{"compound": "clean α-Al₂O₃(0001)", "system": "surface Al atom (bonded to 3 O, and to I of the adsorbate; 0.8 Å above the adsorbate-free surface's top heavy atom; one of 3 alike) beside reacted SiI4 (split into I3Si (on Al and O) and I (on Al)), coverage = 0.73/nm2", "method": "PBEsol ΔSCF on r2SCAN+rVV10 geometries", "remark": "its lab check passed, but had no case like this; its calibration, in a metal, may not carry over; other products may be lower", "core-level Al 2p3/2 binding energy (from the vacuum level of the adsorbate-free surface, calibrated to one measured line) [eV]": 78.69}